Calculated properties

ωB97M-V/SMD//B3LYP-D4 run on reaction of F⁻ with the SiGe oxide cluster model Ge(OH)F2-OSiH3 that breaks the Ge–O bond in aqueous solution, associative attack at 1 molar etchant, with 3 more water molecules included explicitly (remark: this method missed its lab check) finished: Gibbs free energy of activation ΔG‡ at 25 °C for the greatest climb from the reactants or any previously reached minimum = 31.5 kJ/mol, log10(k_Eyring/s⁻¹) per bond at 25 °C with 1 mol/L etchant = 7.3
RPBE ΔSCF on r2SCAN+rVV10 geometries run on Mo(110) slab with a p(2×1) array of O adatoms in threefold-coordinated hollows (½ monolayer), N atom (in C12H30HfN3; bonded to 2 C and Hf; one of 3 alike) of reacted Hf(NEt2)4 (split into C12H30HfN3 (on O) and C4H10N (on Mo)), areal coverage of 0.55 per square nanometer (remark: its lab check passed, but had no case like this; other products may be lower) finished: E_B(N 1s) (E_F = 0, calibrated to one experimental line) = 397.49 eV
LDA run on (Ga, Ta) co-doped BaZrO3 perovskite (1 Ga and 1 Ta on Zr sites per 8 f.u.), most stable ordering identified (P4/m), optimized at zero stress (remark: not checked against measurements) finished: calculated band-gap energy = 2.90 eV
ωB97X-D3(BJ) run on post-reaction complex of the gas-phase protolysis Ta(N(CH3)2)5 + N2H4 → Ta(N(CH3)2)4(NH2NH) + HN(CH3)2, in the singlet electronic state finished: S − ΣS(free reactants) at 298 K, 1 bar = -187.5 J/(mol K), net charge of the first reactant fragment from Hirshfeld population analysis = 0.01 e
r2SCAN run on In-Zn-O in the amorphous phase (In:Zn at. ratio 5:1), O atom (bonded to 3 In and 1 Zn; 3.00 Å from the defect) (the lower in shift of 2 such) at an O vacancy (charge +2; the missing O was bonded to 1 In and 2 Zn; nearest metals In at 2.2 Å, Zn at 2.3 Å, Zn at 2.5 Å, In at 3.2 Å and In at 3.7 Å) (remark: not checked against measurements; a learned potential made the glass; without the cell's charged background, about 0.2 eV higher per unit of positive charge; with the core hole its sign may differ) finished: initial-state O 1s binding energy relative to the average for oxygen in the defect-free film = 0.39 eV, defect-induced initial-state shift in the O 1s binding energy of the same atom = 0.10 eV
ωB97X-D3(BJ) run on protonolysis reaction TaCl5(g) + CH3SH(g) → Ta(CH3S)Cl4(g) + HCl(g) finished: d(Ta-Cl) for the reacting bond of reactant 1 = 2.27 Å, Mayer bond order (MBO) of the reactive Ta–Cl bond in the first reactant = 1.22, Hirshfeld charge q_Ta in reactant 1 = 0.61 e, R_H–S (reacting bond in reactant 2) = 1.34 Å, MBO of the reacting H–S bond in reactant 2 = 0.98
optB88-vdW//rev-vdW-DF2 run on MoH2Cp2 adsorbed on Mo/Si-terminated tetragonal MoSi2(110) (remark: the same calculation in rev-vdW-DF2 missed its lab check on binding energies) finished: harmonic Gibbs free energy of adsorption at 10 Pa and 200 °C = -1.56 eV, harmonic Gibbs free energy of adsorption at 10 Pa and 300 °C = -1.29 eV, harmonic Gibbs free energy of adsorption at 10 Pa and 400 °C = -1.02 eV
rev-vdW-DF2 run on HN(CH3)2* dissociation to N(CH3)2* + H* on the (110) face of Al-terminated D0₂₃ (ZrAl3-type) ZrAl3 (remark: this method missed its lab check) finished: activation energy from the adsorbed reactant = 1.04 eV, TS energy vs. gas-phase reactant = -0.20 eV